First-principles data

[Zn(H3SiO4)2(H2O)3] in water, trigonal bipyramidal, singlet, ligand bound by 2 O, protonated at O ×6; ligand, in any protonation state: silicate
functional: B3LYP-D4/C-PCM with 12 explicit outer waters
Zn–O(ligand) distance (mean): 2.012 Å
d_avg(Zn–OH₂): 2.139 Å
H-bond count with outer waters (solute as donor): 9
H-bond count with outer waters (solute as acceptor): 7